First-principles data

1. near-interfacial V_O in an amorphous Hf₀.₅Zr₀.₅O₂/SiO₂ bilayer, both layers amorphous, layer: amorphous Hf₀.₅Zr₀.₅O₂, distance from interface 1: 5.6 Å, bonded atoms: 3 Zr: hybrid DFT (HSE06) (remark: one site in one model; not converged with the cell's size; a lower structure may be missing; this method missed its lab check; includes rebonding) ε_vert(+2→+1) − E_VBM(a-Hf₀.₅Zr₀.₅O₂) 5.16 eV, reorganisation energy released in charge state +1 after vertical charge transition from +2 1.04 eV, ε_vert(+1→+2) − E_VBM(a-Hf₀.₅Zr₀.₅O₂) 2.82 eV, reorganisation energy released in charge state +2 after vertical charge transition from +1 1.29 eV, mass-weighted structural difference between the equilibrium geometries in charge states +2 and +1 3.8 amu^½ Å
2. a Si dangling bond (backed by three Si) near the interface of HfO2/SiO2 on Si(001), 0.6 Å into the Si from interface 1, the upper (001) face of Si against SiO2, Fermi level at the VBM of Si, against H2 molecules: HISS (remark: one site in one model; not checked against measurements) formation energy of the defect in charge state +1 relative to the same site passivated by hydrogen 1.18 eV, formation energy of the defect in charge state 0 relative to the same site passivated by hydrogen 1.24 eV, formation energy of the defect in charge state -1 relative to the same site passivated by hydrogen 2.40 eV
3. low-cristobalite SiO₂(101) with 4.9 single silanol groups per square nanometre, reaction La-O-H* + Hf(NMe2)4 → La-O-Hf(NMe2)3* + HNMe2 (next cycle's ligand exchange; following O-H* + LaCp3 → O-La(C5H5)2* + CpH and then O-La(C5H5)2* + H2O → O-La(C5H5)(OH)* + CpH and then O-La(C5H5)(OH)* + H2O → O-La(OH)2* + CpH; the grafted La is bonded to two O and two OH of the surface), surface cell area 1.63 nm²: r2SCAN+rVV10 (remark: other bonds change too) zero-point vibrational contribution to the activation energy out of the adsorbed precursor state -0.10 eV, ΔE_ZPE of adsorption, prior to reaction 0.08 eV
4. free-standing monolayer WSi2N4: rev-vdW-DF2 (remark: such values missed their lab check) VBM relative to the vacuum level -5.35 eV
5. 5-layer stack of BN in Ab Ca Ac Ca Ab stacking, bottom-up stacking notation, uppercase anions: r2SCAN+rVV10 interplanar spacing across the van der Waals gap between layers 1 and 2 from the bottom 3.275 Å, interplanar spacing across the van der Waals gap between layers 2 and 3 from the bottom 3.269 Å, interplanar spacing across the van der Waals gap between layers 3 and 4 from the bottom 3.269 Å, interplanar spacing across the van der Waals gap between layers 4 and 5 from the bottom 3.275 Å
6. polar orthorhombic HfO₂ (No. 29) with 9.38% of the anions replaced by N and 4.69% of the O sites vacant to balance charge, cell and ions relaxed to zero stress, Hf₃₂O₅₅N₆ cell, single-domain state, 1 along the long axis, 3 along P measured from the fluorite phase: hybrid DFT (HSE06) (remark: not checked against measurements; the polar phase is strongly distorted) piezoelectric tensor component e33 -0.22 C m⁻², piezoelectric tensor component e31 -1.07 C m⁻², piezoelectric tensor component e32 -0.89 C m⁻², piezoelectric tensor component e15 -0.06 C m⁻², piezoelectric tensor component e24 0.62 C m⁻²
7. gas-phase dissociative electron attachment e⁻ + ZrCp(NH2)3 → ZrCp(NH2)2 + NH2⁻: ωB97M-V//ωB97X-D3(BJ) (remark: not checked against measurements) thermodynamic energy threshold E_thr at 0 K 3.35 eV
8. Ruddlesden-Popper Sr3Ti2O7, (001) film at +1% biaxial strain, space group Fmm2, the ideal Ruddlesden-Popper cell's axes a ≤ b: DFT-PBEsol (remark: not checked against measurements; its symmetry isn't settled) cell length a 3.925 Å, b-axis lattice constant 3.925 Å, c 20.090 Å, V/f.u. 154.77 Å³, average bond angle at the anions bridging octahedra 177.6 degrees
9. Gd–Sc co-doped polar o-phase Hf₀.₅Zr₀.₅O₂ (Pca2_1) with Gd on 3.12% and Sc on 3.12% of cation sites, compensated by vacancies on 1.56% of O sites, fully relaxed, one Hf₁₅Zr₁₅GdScO₆₃ SQS, uniform switching through the tetragonal P4_2/nmc structure: DFT (r2SCAN) (remark: not checked against measurements) ferroelectric switching barrier 41.6 meV per formula unit, reaction energy of polarization switching, E_final − E_initial, without dopant rearrangement 12.4 meV per formula unit, half of the polarisation reversal 2P_s along the c-axis 46.8 μC cm⁻²
10. t-Hf₀.₅Zr₀.₅O₂ (space group P42/nmc) with 3.12% Mg on cation sites, 1.56% compensating V_O and 3.12% uncompensated V_O, each per O site, fully relaxed, single Zr₁₆Hf₁₅MgO₆₁ SQS: DFT (r2SCAN) (remark: the same calculation in r2SCAN+rVV10 missed its lab check; the tetragonal cell is distorted, and is tetragonal only on average; the cell is held, and may deform if free) one third of the trace of the static dielectric tensor at fixed strain 39.8, smallest principal static relative permittivity, strain-clamped 20.7, intermediate principal component of the static permittivity tensor (clamped) 38.4, maximum principal value of the clamped static dielectric tensor (constant strain) 60.1
11. clean (110) surface of tungsten, reaction MoF6 → MoF5* + F* at a full inhibitor layer of trimethoxy(propyl)silane (bound by Si(nPr)(OMe)3 → SiC5H13O2* + CH2O* + ½ H2; 2.0 per nm²), less one molecule per cell,, 1.48 nm² surface unit cell: rev-vdW-DF2//r2SCAN+rVV10 (remark: not checked against measurements; other bonds change too; the reference layer relaxed to a lower form) ΔEr for forming the adsorbed products from the non-interacting reactants -4.22 eV
12. Er substituting for Hf at the 180° domain wall on (010) in ferroelectric orthorhombic (Pca2_1) Hf₀.₅Zr₀.₅O₂, sign change of the tetragonal order parameter at a locally Pbca wall, polar sheets in register, layer-by-layer cation order along c, charge -1 defect at (x, y, z) = (0, 0, 0) of the nonpolar parent cell, one every 53 Å² of wall, O crosses the metal plane during wall migration: r2SCAN+rVV10 (remark: not checked against measurements) clean-wall barrier for an equal wall area 0.743 eV
13. gaseous HfCl4(CO), name: carbonyltetrachlorohafnium: ωB97M-V//ωB97X-D3(BJ) cation energy change on optimisation from the neutral molecule's geometry -0.99 eV, anion relaxation energy (E_relaxed − E_neutral geometry) -0.97 eV
14. H-terminated Si(100)-(2×1), one H per surface dimer atom, reaction Si-H* + Hacac → Si-acac* + H2 (Hacac = acetylacetone (enol)), 1.18 nm² slab cell, gas phase at 10 Pa: transition-state theory on ωB97M-V//r2SCAN+rVV10 (remark: r2SCAN+rVV10 missed its lab check on sticking probabilities; a higher saddle may lie on the way) log10 of the net rate per site in s⁻¹ at 150 °C, ignoring competing reactions -13.0, log10 of the net rate per site in s⁻¹ at 250 °C, ignoring competing reactions -10.6, log10 of the net rate per site in s⁻¹ at 350 °C, ignoring competing reactions -9.0, log10 of the net rate per site in s⁻¹ at 450 °C, ignoring competing reactions -7.8
15. gaseous ZnMe(dmae), name: (2-dimethylaminoethoxo)(methyl)zinc: ωB97M-V//ωB97X-D3(BJ) oxygen 2p content of the orbital vacated by vertical electron removal 75 %, hydrogen 1s content of the orbital vacated by vertical electron removal 14 %, carbon 2p content of the orbital vacated by vertical electron removal 4 %, RMS radius of the orbital vacated by vertical ionization 1.4 Å
16. a-In–Ga–Zn–O with cation ratio In:Ga:Zn = 2:1:2, O atom (bonded to 2 Ga and 1 Zn; 3.78 Å from the defect) at interstitial H (charge -1; as a hydroxyl; nearest metals Zn at 2.4 Å, Ga at 2.5 Å, Ga at 2.6 Å, In at 2.8 Å and Ga at 2.8 Å): DFT (r2SCAN) (remark: such values missed their lab check; a learned potential made the glass; the structure isn't a minimum in HSE06; it may ionize in a larger cell; metals trap two of the electrons, and in HSE06 such forms are almost never as stable as charge +1; includes a lasting rearrangement of the glass) C_Q(¹⁷O) 5.01 MHz, asymmetry parameter of the nuclear quadrupole interaction 0.88